Computed values

At the PBEsol level, CoLa$_2$PdSi$_4$ (Amm2) shows a volume of 18 Å³ per atom.